Simulation summary

r2SCAN on r2SCAN+rVV10 geometries predicts that a surface Cu atom (bonded to H and 9 Cu; level with the adsorbate-free surface's top heavy atom; one of 2 alike) beside reacted H2 (split into 2 × H (on Cu)) on clean (111) surface of copper (coverage 1.14 per nm²) (remark: other products may be lower) has a Bader charge of Cu (ground state) of 0.06 e and a Bader charge of Cu (with the core hole, counting its charge) of 0.54 e.